Calculated properties

Q: What does GGA-PBEsol give for Ge1 O8 Sr1 V2 (C2/m, monoclinic)?
A: The hole effective mass (harmonic mean over directions) is 1.827 m0, the VRH shear modulus G is 37.58 GPa, the isotropic Young's modulus in the Voigt–Reuss–Hill (VRH) scheme is 94.02 GPa, the polycrystalline Poisson's ratio ν (Hill average) is 0.251 and the speed of sound (longitudinal, polycrystalline) is 5.361 km s⁻¹.